First-principles data

(100) ordered In₀.₅Ga₀.₅AlO₃ surface (Cm) by r²SCAN => surface energy 0.67 J/m2
Sc2TiO5 (Cmc21) by the study of doping limits (r2SCAN, against HSE06's band edges) => n-type Fermi-level limit below EC 0.49 eV, p-type doping limit above the VBM 2.62 eV
CdBiAs (P3m1) by r2SCAN+rVV10 => G 21 GPa, Young's modulus 55 GPa
ordered Ba₀.₅Sr₀.₅MoO₃ (Fm-3m) by r²SCAN => volumetric mass density 6.54 g/cm³, E_hull (compound itself excluded from the hull) 5 meV/atom, cohesive energy of the solid 5.85 eV per atom, density of states at the Fermi level 0.29 per eV per atom
Hg₂CdSe₃ (Imm2) by r2SCAN+rVV10, for its lowest face => γs 0.30 J/m2, ionization potential of the surface 5.76 eV
MnCu₃ (Pm-3m) by r²SCAN => average volume per atom 12.4 Å³/atom
Cu₅Au₃ (Cmmm) by r²SCAN => formation enthalpy -0.04 eV per atom
Cu2MgSnTe4 (I-42m), neutral Te vacancy, Te-rich by HSE => energy of formation 1.76 eV
Y₅Hf₃N₈ (R-3m) by r2SCAN+rVV10 => formation enthalpy -2.06 eV per atom
(102) AgZn₂GaSe₄ surface (I-42m) by r2SCAN+rVV10 => surface energy 0.52 J/m2
Li₃Ga₂ (R-3m) by r2SCAN+rVV10 => elongation of the equilibrium crystal habit 1, flatness of the equilibrium crystal habit 1.047, percentage area of the main crystallographic form in the equilibrium habit 25 %, weighted surface energy of the Wulff shape 0.90 J/m2, formation energy of a 5 nm nanoparticle -0.246 eV per atom, equilibrium crystal shape (ECS) sphericity Ψ 0.97
VFe₃Si₂ (C2/m) by r²SCAN => average volume per atom 10.8 Å³/atom
Sc₁₆PdCu₃₂Ga₁₅ (Im-3m) by r²SCAN => volumetric mass density 7.02 g/cm³, E_hull (compound itself excluded from the hull) 32 meV/atom, cohesive energy of the solid 4.08 eV per atom, density of states at the Fermi level 0.35 per eV per atom
BiAsSe₃ (R3m) by HSE06+D3 => computed bandgap 0.57 eV
icosahedral boron arsenide (B₆As) by r²SCAN => average volume per atom 9.2 Å³/atom
VCrGeC (P-3m1), NSP calculation by r²SCAN => average volume per atom 11.4 Å³/atom
tetragonal barium tungsten oxide by the study of doping limits (r2SCAN, against HSE06's band edges) => n-type Fermi-level limit below EC 0.87 eV, p-type doping limit above the VBM 1.36 eV
CaGa₂As₂ (R-3m) by r²SCAN => volumetric mass density 4.77 g/cm³, E_hull (compound itself excluded from the hull) -21 meV/atom, cohesive energy of the solid 3.48 eV per atom; vs experiment: CaGa2As2 (trigonal): density = 4.793 g/cm³ (200 K, calculated from X-ray cell)
NaY(PO₄)F (C2/m) by r2SCAN+U ΔSCF, scaled to measurement => estimated position of the lowest-energy 4f–5d absorption of trivalent cerium 4.00 eV
(101) PrPtSi surface (I4₁md) by r²SCAN => surface energy 1.38 J/m2
cobalt(II) hydrogencyanamide (CoC₂N₄H₂) (Pnnm) by HSE => computed direct band gap 3.41 eV
Sr3AgSn12O16 (P1) by r²SCAN => bulk elastic modulus 28 GPa
Ti₄MoCo (P3m1) by r²SCAN => average volume per atom 15.4 Å³/atom
(10-11) Hf₃OsCu₂ surface (P-3m1) by GGA-PBEsol => surface energy 2.16 J/m2